* amorphous SiO₂ film surface with an areal OH density of 4.1/nm², Hf(NO3)4 adsorbed on a full inhibitor layer of acetic acid (bound by AcOH + OH* → C2H3O2* + H2O; 3.4 per nm²), less one molecule per cell,, 1.45 nm² cell: transition-state theory on ωB97M-V//r2SCAN+rVV10 (remark: not checked against measurements; one patch of a glass that a learned potential made; the slab has a lower form; with estimated vibrations) Arrhenius E_des for intact molecular desorption at 250 °C 1.47 eV, log10 of the molecular desorption rate constant in s⁻¹ at 150 °C 2.3, log10 of the molecular desorption rate constant in s⁻¹ at 250 °C 5.7, log10 of the molecular desorption rate constant in s⁻¹ at 350 °C 7.9